Simulation summary

Calculations on aqueous Y-O scission with OH⁻ as the etching species (Y(OH)F(H2O)-OY(OH)2(H2O) cluster for Y2O3) (3 additional explicit water molecules, 1 M etchant, hydrolysis) with ωB97M-V/SMD//B3LYP-D4 (remark: this method missed its lab check; the metal has fewer neighbors than in many solids, so may react far more easily than its film; the metal may hold too few waters; ωB97M-V's barriers on metals are below measured ones; forms with a further bridge, which can be much lower, were left out) yield a Gibbs energy barrier at 25 °C (largest rise from the reactants or any minimum reached first) of 42.0 kJ/mol and a log10 of the Eyring rate per bond in s⁻¹ (25 °C, 1 mol/L of etchant) of 5.4. With DLPNO-CCSD(T)/CBS//B3LYP-D4 plus ωB97M-V/SMD solvation, we obtain for the aqueous hydrolysis of the germanium model compound GeH2(GeH3)-GeH3 at the Ge-Ge bond (direct reaction in pure water with 3 more waters included explicitly, no intermediate adduct) (remark: this method missed its lab check; rough, as its top isn't a saddle; ωB97M-V's barriers for Ge and SiGe are far above those from measured etch rates) a Gibbs energy barrier at 25 °C (largest rise from the reactants or any minimum reached first) of 183.8 kJ/mol and a log10 of the Eyring rate per bond in s⁻¹ (25 °C, in pure water) of -19.4. With r2SCAN-D4/SMD//B3LYP-D4, we obtain for the aqueous Si(OH)3-F + H2O reaction (Si-F cleavage) (associative mechanism, in pure water, 3 extra water molecules treated explicitly) (remark: this method missed its lab check) a Gibbs energy barrier at 25 °C (largest rise from the reactants or any minimum reached first) of 66.4 kJ/mol and a log10 of the Eyring rate per bond in s⁻¹ (25 °C, in pure water) of 1.2. Calculations on the aqueous cleavage of the Si-O bond of Si(OSiH3)2(OH)-OSiH3 (a cluster model of SiO2) by water (helped by NH4⁺) (3 additional explicit H₂O, etchant at 1 mol L⁻¹, alternative pathway (associative) rather than the lowest found) with PBE0-D3(BJ)/SMD//B3LYP-D4 (remark: this method missed its lab check) yield a Gibbs energy barrier at 25 °C (largest rise from the reactants or any minimum reached first) of 91.1 kJ/mol. Calculations on Nb–N bond cleavage in NbO(OH)2-NHNbO(OH)2 (a cluster model of an oxidized niobium nitride surface) by HF in aqueous solution (3 extra explicit H2O, [etchant] = 1 M, incoming ligand coordinates to the metal first) with ωB97M-V/SMD//B3LYP-D4 (remark: this method missed its lab check; the metal has fewer neighbors than in many solids, so may react far more easily than its film; the metal may hold too few waters; ωB97M-V's barriers on metals are below measured ones; forms with a further bridge, which can be much lower, were left out) yield a Gibbs energy barrier at 25 °C (largest rise from the reactants or any minimum reached first) of 42.4 kJ/mol and a log10 of the Eyring rate per bond in s⁻¹ (25 °C, 1 mol/L of etchant) of 5.4. Calculations on the reaction SiH2(OH)-SiH(SiH3)2 + F⁻ (Si-Si cleavage, aqueous, Si cluster model) (3 added explicit waters, c(etchant) = 1 mol/L, along the associative path) with DLPNO-CCSD(T)/CBS//B3LYP-D4 plus ωB97M-V/SMD solvation (remark: this method missed its lab check) yield a Gibbs energy barrier at 25 °C (largest rise from the reactants or any minimum reached first) of 43.8 kJ/mol and a log10 of the Eyring rate per bond in s⁻¹ (25 °C, 1 mol/L of etchant) of 5.1. Calculations on the aqueous cleavage of the Ge-H bond of Ge(SiH3)F2-H (a cluster model of SiGe) by OH⁻ (3 further explicit waters, etchant at 1 mol/L, associative path) with ωB97M-V/SMD//B3LYP-D4 (remark: this method missed its lab check; rough, as its top isn't a saddle; ωB97M-V's barriers for Ge and SiGe are far above those from measured etch rates) yield a Gibbs energy barrier at 25 °C (largest rise from the reactants or any minimum reached first) of 130.5 kJ/mol, a log10 of the Eyring rate per bond in s⁻¹ (25 °C, 1 mol/L of etchant) of -10.1 and a log10 of the second-order Eyring rate constant per bond in L mol⁻¹ s⁻¹ (25 °C, dilute limit) of -1.1. Calculations on the reaction Si(OH)3-SiH3 + F⁻ (Si-Si cleavage, aqueous, Si cluster model) (4 added explicit waters, c(etchant) = 1 mol/L, along the associative path) with PBE0-D3(BJ)/SMD//B3LYP-D4 (remark: this method missed its lab check) yield a Gibbs energy barrier at 25 °C (largest rise from the reactants or any minimum reached first) of 45.7 kJ/mol and a log10 of the Eyring rate per bond in s⁻¹ (25 °C, 1 mol/L of etchant) of 4.8. With r2SCAN-D4/SMD//B3LYP-D4, we obtain for water-induced Si–Si bond scission in the Si(SiH3)2(OH)-SiH3 cluster model of silicon in aqueous solution (associative mechanism, in pure water, 3 extra water molecules treated explicitly) (remark: this method missed its lab check) a Gibbs energy barrier at 25 °C (largest rise from the reactants or any minimum reached first) of 101.2 kJ/mol and a log10 of the Eyring rate per bond in s⁻¹ (25 °C, in pure water) of -4.9. Calculations on the aqueous cleavage of the Ti-O bond of Ti(OH)3-OTi(OH)3 (a cluster model of TiO2) by HO2⁻ (keeping its O-O bond) (3 further explicit waters, etchant at 1 mol/L, a path on which the metal first binds the new group) with ωB97M-V/SMD//B3LYP-D4 (remark: this method missed its lab check; the metal has fewer neighbors than in many solids, so may react far more easily than its film; the metal may hold too few waters; ωB97M-V's barriers on metals are below measured ones; forms with a further bridge, which can be much lower, were left out) yield a Gibbs energy barrier at 25 °C (largest rise from the reactants or any minimum reached first) of 46.2 kJ/mol and a log10 of the Eyring rate per bond in s⁻¹ (25 °C, 1 mol/L of etchant) of 4.7. Calculations on the Ge-Si bond-breaking step in wet etching of SiGe (modeled by the GeH2(SiH3)-SiH3 cluster) by liquid water (direct mechanism in pure water, no adduct, 3 extra explicit H2O, alternative to the lowest-energy path found) with DLPNO-CCSD(T)/CBS//B3LYP-D4 plus ωB97M-V/SMD solvation (remark: this method missed its lab check; ωB97M-V's barriers for Ge and SiGe are far above those from measured etch rates) yield a Gibbs energy barrier at 25 °C (largest rise from the reactants or any minimum reached first) of 217.6 kJ/mol. Calculations on the aqueous cleavage of the Si-Si bond of SiH2(OH)-SiH2CH3 (a cluster model of carbon-doped silicon) by F⁻ (3 further explicit waters, etchant at 1 mol/L, an alternative to the lowest path found, associative path) with LC-ωPBE-D3(BJ)/SMD//B3LYP-D4 (remark: this method missed its lab check; rough, as a constrained structure stands in for a saddle) yield a Gibbs energy barrier at 25 °C (largest rise from the reactants or any minimum reached first) of 115.0 kJ/mol. With ωB97M-V/SMD//B3LYP-D4, we obtain for Zr–N bond cleavage in ZrF3-NHZr(OH)3 (a cluster model of an oxidized zirconium nitride surface) by HF in aqueous solution (3 extra explicit H2O, [etchant] = 1 M, incoming ligand coordinates to the metal first) (remark: this method missed its lab check; the metal has fewer neighbors than in many solids, so may react far more easily than its film; the metal may hold too few waters; ωB97M-V's barriers on metals are below measured ones; forms with a further bridge, which can be much lower, were left out) a Gibbs energy barrier at 25 °C (largest rise from the reactants or any minimum reached first) of 60.8 kJ/mol and a log10 of the Eyring rate per bond in s⁻¹ (25 °C, 1 mol/L of etchant) of 2.1. Calculations on the aqueous cleavage of the Zr-O bond of Zr(OH)3-OZr(OH)3 (a cluster model of ZrO2) by acid hydrolysis with H3O⁺ (3 further explicit waters, etchant at 1 mol/L, hydrolysis) with r2SCAN-D4/SMD//B3LYP-D4 (remark: this method missed its lab check; the metal has fewer neighbors than in many solids, so may react far more easily than its film; the metal may hold too few waters; ωB97M-V's barriers on metals are below measured ones; forms with a further bridge, which can be much lower, were left out) yield a Gibbs energy barrier at 25 °C (largest rise from the reactants or any minimum reached first) of 49.9 kJ/mol and a log10 of the Eyring rate per bond in s⁻¹ (25 °C, 1 mol/L of etchant) of 4.1. With PBE0-D3(BJ)/SMD//B3LYP-D4, we obtain for the aqueous cleavage of the Ge-Ge bond of Ge(GeH3)2(OH)-GeH3 (a cluster model of germanium) by water (3 further explicit waters, in pure water, an alternative to the lowest path found, direct path with no adduct) (remark: this method missed its lab check; the vibrations don't confirm a saddle; ωB97M-V's barriers for Ge and SiGe are far above those from measured etch rates) a Gibbs energy barrier at 25 °C (largest rise from the reactants or any minimum reached first) of 143.8 kJ/mol. Calculations on the Ge-O bond-breaking step in wet etching of GeO2 (modeled by the Ge(OH)F2-OGe(OH)3 cluster) by liquid water (associative mechanism, in pure water, 3 extra water molecules treated explicitly) with r2SCAN-D4/SMD//B3LYP-D4 (remark: this method missed its lab check) yield a Gibbs energy barrier at 25 °C (largest rise from the reactants or any minimum reached first, even off the path) of 26.5 kJ/mol and a log10 of the Eyring rate per bond in s⁻¹ (25 °C, in pure water) of 8.2. With r2SCAN-D4/SMD//B3LYP-D4, we obtain for aqueous Si-O scission with HF2⁻ as the etching species (SiF3-OSi(OSiH3)3 cluster for SiO2) (3 additional explicit H₂O, etchant at 1 mol L⁻¹, alternative pathway (associative) rather than the lowest found) (remark: this method missed its lab check; rough, as a constrained structure stands in for a saddle) a Gibbs energy barrier at 25 °C (largest rise from the reactants or any minimum reached first) of 31.4 kJ/mol. Calculations on water-induced Si–Si bond scission in the SiH2(OH)-SiH3 cluster model of silicon in aqueous solution (direct reaction in pure water with 3 more waters included explicitly, no intermediate adduct) with LC-ωPBE-D3(BJ)/SMD//B3LYP-D4 (remark: this method missed its lab check) yield a Gibbs energy barrier at 25 °C (largest rise from the reactants or any minimum reached first) of 117.7 kJ/mol and a log10 of the Eyring rate per bond in s⁻¹ (25 °C, in pure water) of -7.8. Calculations on the aqueous cleavage of the Si-O bond of Si(OH)3-OH by HF with HCl (with 3 extra waters treated explicitly, 1 mol L⁻¹ preassembled etchant, via an associative path other than the lowest path identified) with ωB97M-V/C-PCM//B3LYP-D4 (remark: this method missed its lab check) yield a Gibbs energy barrier at 25 °C (largest rise from the reactants or any minimum reached first) of 67.4 kJ/mol. With ωB97M-V/SMD//B3LYP-D4, we obtain for the aqueous cleavage of the Si-O bond of Si(OH)2-O in the ring Si(OH)2O(Si(OH)2O)2 (a cluster model of strained SiO2) by water (3 additional explicit water molecules, pure water, associative pathway, not the lowest one found) (remark: this method missed its lab check) a Gibbs energy barrier at 25 °C (largest rise from the reactants or any minimum reached first) of 103.2 kJ/mol. With ωB97M-V/C-PCM//B3LYP-D4, we obtain for the aqueous cleavage of the Si-H bond of Si(SiH3)3-H (a cluster model of silicon) by HF2⁻ (3 further explicit waters, etchant at 1 mol/L, associative path) (remark: this method missed its lab check) a Gibbs energy barrier at 25 °C (largest rise from the reactants or any minimum reached first) of 92.3 kJ/mol and a log10 of the Eyring rate per bond in s⁻¹ (25 °C, 1 mol/L of etchant) of -3.4. With LC-ωPBE-D3(BJ)/SMD//B3LYP-D4, we obtain for aqueous Si-N scission with the HF/H3O⁺ pair as the etchant (Si(NH2)3-N(CH3)2 cluster for SiCN) (with 3 extra waters treated explicitly, 1 mol L⁻¹ preassembled etchant, via an associative path other than the lowest path identified) (remark: this method missed its lab check; ωB97M-V's Si-N barriers are far below those from measured etch rates) a Gibbs energy barrier at 25 °C (largest rise from the reactants or any minimum reached first) of 45.8 kJ/mol. Calculations on Si-Si bond oxidation by peracetic acid in water (Si cluster model SiF3-SiH3) (microsolvated by 3 additional H2O, c(etchant) = 1 mol/L, oxidation in multiple steps) with r2SCAN-D4/SMD//B3LYP-D4 (remark: this method missed its lab check) yield a Gibbs energy barrier at 25 °C (largest rise from the reactants or any minimum reached first) of 27.9 kJ/mol and a log10 of the Eyring rate per bond in s⁻¹ (25 °C, 1 mol/L of etchant) of 7.9. Calculations on H3O⁺-promoted hydrolysis of the Si–Cl bond of SiCl3-Cl in aqueous acid (3 added explicit waters, c(etchant) = 1 mol/L, along the associative path) with DLPNO-CCSD(T)/CBS//B3LYP-D4 plus ωB97M-V/SMD solvation (remark: this method missed its lab check; probably too high, as the hydronium must stay beside the bond) yield a Gibbs energy barrier at 25 °C (largest rise from the reactants or any minimum reached first) of 90.3 kJ/mol and a log10 of the Eyring rate per bond in s⁻¹ (25 °C, 1 mol/L of etchant) of -3.0.